Calculated properties

[PET-OMAD-S (machine-learned potential)] Li2TaVSe6 (R3, rhombohedral): elastic stiffness constant C44 = 10.88 GPa, Voigt-Reuss-Hill Poisson ratio ν_VRH = 0.336, polycrystalline longitudinal sound velocity = 3.333 km s⁻¹, aggregate shear-wave velocity V_S = 1.655 km s⁻¹, θ_D from the mean sound velocity = 202.7 K
[PET-OMat-S+D3(BJ) (machine-learned potential)] CdZnNCl (P3m1, trigonal): elastic stiffness constant C44 = 3.29 GPa, Voigt-Reuss-Hill Poisson ratio ν_VRH = 0.421